Simulation summary

With r²SCAN+rVV10, we obtain for a neutral Ge atom on In's site in unpassivated clean InP(110) surface (1.47 nm² cell) an average length of the bonds to the host lattice formed by germanium in the topmost atomic plane of 2.37 Å, an avg. Ge-host bond length (Ge in atomic layer 2) of 2.37 Å, a bond length averaged over all bonds from a third-atomic-layer Ge atom to the host lattice of 2.40 Å, a d̄_Ge-host, fourth atomic layer of 2.46 Å and a mean bond length ⟨d(Ge–host)⟩ for Ge at a site in the 6th atomic layer of 2.46 Å.